Calculated properties

formula, symmetry, theory, Curie point [K], mean-field transition temperature TMF [K], TCW [K], bandwidth of spin-wave excitations [meV]
monoclinic Rh3Ni2, #12, r²SCAN, 452, 615, 610, 763